DFT results

Task: estimate the r2SCAN result for the (100) Ni4Nb5P4 surface in I4/m, no. 87 (top layer P, then Nb).
Answer: tensile surface stress averaged over directions 3.0 N/m

Q: What does r2SCAN give for the (110) Rh6La2B surface in Fm-3m, no. 225 (top layer a half layer of Rh, then La2Rh2B)?
A: The tensile surface stress averaged over directions is 1.8 N/m.

Task: estimate the r2SCAN result for the (010) surface of Mg5Ga2 (pentamagnesium digallide) in Ibam, no. 72 (top layer a half layer of Mg, then Mg and Ga).
Answer: tensile surface stress averaged over directions 0.7 N/m

Task: estimate the r2SCAN result for the (10-2) V3CuO8 surface in P-1, no. 2 (top layer O, then O).
Answer: tensile surface stress averaged over directions 0.2 N/m

Q: What does r2SCAN give for the (10-11) surface of TlMo6S8 in R-3 (ending in half a plane of Tl over S)?
A: The tensile surface stress averaged over directions is 0.3 N/m.

Q: What does r2SCAN+rVV10 give for the (001) CaSr2SbN surface in P4/mmm, no. 123 (top layer a half layer of Sr2N, then CaSb)?
A: The tensile surface stress averaged over directions is 0.9 N/m.

Q: What does r2SCAN give for the (110) surface of NiAsS in P213 (ending in S over Ni2AsS)?
A: The tensile surface stress averaged over directions is 2.1 N/m.

Q: What does r2SCAN+rVV10 give for the (101) surface of HfS3 in P21/m (ending in S over S and HfS)?
A: The tensile surface stress averaged over directions is 0.2 N/m.